formula & case & functional & computed band gap [eV] \\
\hline
HfSnSe$_2$Te$_2$ & 2D sheet, constrained to the HfTiSe$_2$Te$_2$ lattice & HSEsol & 0.0 \\